First-principles data

[HSE06] As vacancy with added NH near the interface of Al2O3 on As-terminated In0.5Ga0.5As(001), 1.1 Å inside the In₀.₅Ga₀.₅As from interface 1, where its top As-terminated (001) surface meets Al₂O₃ (remark: one site in one model; not checked against measurements): binding energy (positive if bound) relative to a free NH radical (charge +1 before and after) = 4.87 eV, binding energy (positive if bound) relative to a free NH radical (Fermi level at the VBM of In0.5Ga0.5As) = 4.54 eV, binding energy (positive if bound) relative to a free NH radical (Fermi level at mid-gap of In0.5Ga0.5As) = 4.87 eV, binding energy (positive if bound) relative to a free NH radical (Fermi level at the CBM of In0.5Ga0.5As) = 4.87 eV